{"compound": "ScTiPd6", "space_group": "P4/mmm", "system": "-1% biaxial strain in the (001) plane", "method": "r2SCAN", "remark": "doubtful", "DOS within ~0.2 eV of EF [states/eV per atom]": 0.473}